Simulation summary

The Cl–H complex (Cl(C)–H(i)) in 4H-silicon carbide (4H polytype, charge -1, C1 but nearly Cs symmetry, atom: the defect's H, with 4 Si as neighbours) was studied in r²SCAN, where its on-site IFC along the stiffest principal axis (rest of the lattice fixed) equals 17.3 eV/Å², its on-site IFC (intermediate axis, other atoms fixed) equals 7.19 eV/Å², its self-force constant along the softest principal axis with the rest of the lattice frozen equals 7.08 eV/Å² and its harmonic zero-point energy difference (H minus D) equals 89 meV.
The B–N complex (B(Si)–N(Si)) in diamond cubic silicon (charge -1, C3v symmetry, atom: the defect's N, with 3 Si as neighbours) was studied in r²SCAN, where its on-site IFC along the stiffest principal axis (rest of the lattice fixed) equals 19.1 eV/Å², its on-site IFC (intermediate axis, other atoms fixed) equals 18.9 eV/Å² and its self-force constant along the softest principal axis with the rest of the lattice frozen equals 5.51 eV/Å².